DFT results

Q: What does RPBE//rev-vdW-DF2 give for *CHNH$_{2}$ → *CNH$_{2}$ + *H on Mo$_{3}$Si(110) (Si-terminated)?
A: The E$_{a}$ from the adsorbed reactant is 1.09 eV.

Task: estimate the r2SCAN+rVV10//rev-vdW-DF2 result for the reaction BOCH(CH2N(CH3)2)(CH3)* → dmap* + B* on Ni(111) (dmap: 1-dimethylamino-2-propoxide) (remark: the same calculation in rev-vdW-DF2 missed its lab check).
Answer: E$_{a}$ from the adsorbed reactant 2.18 eV

Q: What does r2SCAN+rVV10//rev-vdW-DF2 give for AlHBr(a) → AlH(a) + Br(a) on the W(110) facet (remark: the same calculation in rev-vdW-DF2 missed its lab check)?
A: The E$_{a}$ from the adsorbed reactant is 0.33 eV.

Q: What does RPBE//rev-vdW-DF2 give for the dissociation of adsorbed SiN into adsorbed N and Si on Al-terminated RuAl(100)?
A: The E$_{a}$ from the adsorbed reactant is 1.39 eV.

Task: estimate the r2SCAN+rVV10//rev-vdW-DF2 result for *SiBr$_{2}$ → *SiBr + *Br on NbSi$_{2}$(10$\bar{1}$2) (Si-terminated) (remark: the same calculation in rev-vdW-DF2 missed its lab check).
Answer: E$_{a}$ from the adsorbed reactant 0.10 eV and apparent activation energy relative to the gas-phase reactant -2.28 eV

Q: What does r2SCAN+rVV10//rev-vdW-DF2 give for H transfer to the surface, AlH$_{2}$(N(CH$_{3}$)$_{2}$)* → AlH(N(CH$_{3}$)$_{2}$)* + H*, on Al/Ir-terminated IrAl(110) (remark: the same calculation in rev-vdW-DF2 missed its lab check; a bond is so stretched that an adsorbate may be little more than its pieces)?
A: The E$_{a}$ from the adsorbed reactant is 0.15 eV.

Q: What does optB88-vdW//rev-vdW-DF2 give for the reaction CH3C(CH2)CH2* → tmm* + H* on Si-terminated tetragonal WSi2(112) (tmm: trimethylenemethane) (remark: the same calculation in rev-vdW-DF2 missed its lab check)?
A: The E$_{a}$ from the adsorbed reactant is 0.95 eV.

Q: What does r2SCAN+rVV10//rev-vdW-DF2 give for the reaction Mo(PF3)2* → Mo(PF3)* + PF3* on Si-terminated tetragonal MoSi2(112) (remark: the same calculation in rev-vdW-DF2 missed its lab check)?
A: The E$_{a}$ from the adsorbed reactant is 1.60 eV.

Task: estimate the r2SCAN+rVV10//rev-vdW-DF2 result for the dissociation of adsorbed CH$_{3}$C(CH)(CH$_{2}$)NH$_{2}$ into adsorbed CH$_{3}$C(C)(CH$_{2}$)NH$_{2}$ and H on Mo/N-terminated β-Mo$_{2}$N(001) (remark: the same calculation in rev-vdW-DF2 missed its lab check).
Answer: E$_{a}$ from the adsorbed reactant 0.34 eV

Task: estimate the rev-vdW-DF2 result for the RuH(PF$_{3}$)$_{2}$_ads → RuH(PF$_{3}$)_ads + PF$_{3}$_ads step on the Ru/Si-terminated surface of CsCl-type RuSi(110) (remark: this method missed its lab check).
Answer: E$_{a}$ from the adsorbed reactant 0.99 eV

Q: What does optB88-vdW//rev-vdW-DF2 give for the reaction Ru(C2H5)Cp(CO)2* → Ru(C2H4)Cp(CO)2* + H* on Ru(0001) precovered with 7.5 NH per nm² (1.59 nm² cell) (remark: the same calculation in rev-vdW-DF2 missed its lab check on clean surfaces' barriers)?
A: The E$_{a}$ from the adsorbed reactant is 1.06 eV, the apparent activation energy relative to the gas-phase reactant is -0.69 eV and the E$_{TS}$(covered) − E$_{TS}$(clean), both relative to the gas phase is 1.19 eV.

Task: estimate the RPBE//rev-vdW-DF2 result for BHCl(a) → BH(a) + Cl(a) on the Rh(211) facet.
Answer: E$_{a}$ from the adsorbed reactant 0.20 eV

Task: estimate the r2SCAN+rVV10//rev-vdW-DF2 result for *AlBrI$_{3}$ → *AlBrI$_{2}$ + *I on Al$_{3}$Ti(110) (Al-terminated) (remark: the same calculation in rev-vdW-DF2 missed its lab check).
Answer: E$_{a}$ from the adsorbed reactant 0.81 eV

Task: estimate the r2SCAN+rVV10//rev-vdW-DF2 result for CCH$_{2}$CH$_{2}$CCCH$_{2}$CHC(ads) → CH$_{2}$CCCH$_{2}$CHC(ads) + CH$_{2}$C(ads) on Ir(211) (remark: the same calculation in rev-vdW-DF2 missed its lab check).
Answer: E$_{a}$ from the adsorbed reactant 1.87 eV

Q: What does optB88-vdW//rev-vdW-DF2 give for the reaction CCCCC* → CCCC* + C* on Al/Ni-terminated NiAl(110) (remark: the same calculation in rev-vdW-DF2 missed its lab check)?
A: The E$_{a}$ from the adsorbed reactant is 1.56 eV.

Task: estimate the rev-vdW-DF2 result for MoOF$_{4}$(a) → MoOF$_{3}$(a) + F(a) on the Mo(110) facet (remark: this method missed its lab check; it probably has a faster way to split).
Answer: E$_{a}$ from the adsorbed reactant 0.18 eV and apparent activation energy relative to the gas-phase reactant -3.43 eV

Task: estimate the r2SCAN+rVV10//rev-vdW-DF2 result for the elementary step SiFCH3* + * → SiCH3* + F* on TaSi2(10-12) with Si termination (remark: the same calculation in rev-vdW-DF2 missed its lab check; the surface itself rearranges).
Answer: E$_{a}$ from the adsorbed reactant 0.30 eV

Q: What does r2SCAN+rVV10//rev-vdW-DF2 give for Rh(CH$_{3}$CH(CH$_{2}$)CH$_{3}$)(CO)$_{2}$(ad) → Rh(CO)$_{2}$(ad) + CH$_{3}$CH(CH$_{2}$)CH$_{3}$(ad) on RhAl(110) (Al/Rh termination) (remark: the same calculation in rev-vdW-DF2 missed its lab check)?
A: The E$_{a}$ from the adsorbed reactant is 0.49 eV.

Q: What does optB88-vdW//rev-vdW-DF2 give for the reaction Al(N(CH3)2)Cl* → Al(N(CH3)2)* + Cl* on Al-terminated θ-CuAl2(001) (remark: the same calculation in rev-vdW-DF2 missed its lab check; the surface itself rearranges)?
A: The E$_{a}$ from the adsorbed reactant is 0.81 eV.

Q: What does rev-vdW-DF2 give for the reaction SiH3* → SiH2* + H* on Co/Si-terminated CoSi2(110) (remark: this method missed its lab check)?
A: The E$_{a}$ from the adsorbed reactant is 0.17 eV.

Task: estimate the optB88-vdW//rev-vdW-DF2 result for *CH$_{3}$CH$_{2}$CH → *CH$_{3}$CH$_{2}$C + *H on Al$_{3}$Ta(110) (Al-terminated) (remark: the same calculation in rev-vdW-DF2 missed its lab check).
Answer: E$_{a}$ from the adsorbed reactant 0.92 eV

Q: What does r2SCAN+rVV10//rev-vdW-DF2 give for the reaction SiI3* → SiI2* + I* on Cu(111) (remark: the same calculation in rev-vdW-DF2 missed its lab check; the path may rise further; only an estimate, as no saddle converged; further bonds break past the saddle)?
A: The E$_{a}$ from the adsorbed reactant is 0.00 eV.

Task: estimate the r2SCAN+rVV10//rev-vdW-DF2 result for the reaction CH3CH* → CH3C* + H* on Si-terminated NiSi2(111) (remark: the same calculation in rev-vdW-DF2 missed its lab check).
Answer: E$_{a}$ from the adsorbed reactant 1.65 eV

Task: estimate the optB88-vdW//rev-vdW-DF2 result for the reaction iPr-dad* → CH3CH(CH3)NCHCNCH(CH3)CH3* + H* on Co/Si-terminated CoSi(100) (iPr-dad: 1,4-diisopropyl-1,4-diazabutadiene) (remark: the same calculation in rev-vdW-DF2 missed its lab check).
Answer: E$_{a}$ from the adsorbed reactant 0.52 eV and apparent activation energy relative to the gas-phase reactant -2.22 eV

Task: estimate the RPBE//rev-vdW-DF2 result for CH$_{3}$CHCHC(a) → CH$_{3}$CCHC(a) + H(a) on the Co(0001) facet.
Answer: E$_{a}$ from the adsorbed reactant 0.60 eV

Q: What does RPBE//rev-vdW-DF2 give for CH$_{3}$C(CH)CH$_{2}$* → CH$_{3}$C(CH)CH* + H* on the N-terminated ε-TaN(10$\bar{1}$1) surface?
A: The E$_{a}$ from the adsorbed reactant is 0.48 eV.

Task: estimate the r2SCAN+rVV10//rev-vdW-DF2 result for the dissociation of CH$_{3}$NH* into CH$_{2}$NH* and H* on the Si-terminated TiSi(210) surface (lattice parameters b < c < a) (remark: the same calculation in rev-vdW-DF2 missed its lab check).
Answer: E$_{a}$ from the adsorbed reactant 1.01 eV

Task: estimate the optB88-vdW//rev-vdW-DF2 result for C$_{2}$H$_{2}$* → 2 CH* on Si/Ti-terminated Ti$_{5}$Si$_{3}$(0001) (remark: the same calculation in rev-vdW-DF2 missed its lab check; the program warned about an electronic state; the saddle has no imaginary mode on a rigid slab; the barrier may be too low, as DFT didn't follow the whole path).
Answer: E$_{a}$ from the adsorbed reactant 1.79 eV

Task: estimate the rev-vdW-DF2 result for *SiClF$_{2}$ → *SiF$_{2}$ + *Cl on Mo$_{5}$Si$_{3}$(110) (Si-terminated) (remark: this method missed its lab check).
Answer: E$_{a}$ from the adsorbed reactant 0.31 eV

Q: What does rev-vdW-DF2 give for scission of AlBrI$_{2}$* into AlBrI* and I* on γ-TiAl(110) terminated by Al (remark: this method missed its lab check; the saddle is mainly another motion than the bond's breaking)?
A: The E$_{a}$ from the adsorbed reactant is 0.02 eV and the apparent activation energy relative to the gas-phase reactant is -2.23 eV.

Q: What does optB88-vdW//rev-vdW-DF2 give for the decomposition CH$_{2}$N* → HCN* + H* over Ni-terminated δ-Ni$_{2}$Si(100), indexed with b < a < c (remark: the same calculation in rev-vdW-DF2 missed its lab check)?
A: The E$_{a}$ from the adsorbed reactant is 0.84 eV.

Q: What does r2SCAN+rVV10//rev-vdW-DF2 give for splitting of Ti(CH$_{3}$)$_{2}$* into Ti(CH$_{3}$)* + CH$_{3}$* on the mixed nitrogen/titanium-terminated TiN(100) surface (remark: the same calculation in rev-vdW-DF2 missed its lab check)?
A: The E$_{a}$ from the adsorbed reactant is 1.66 eV.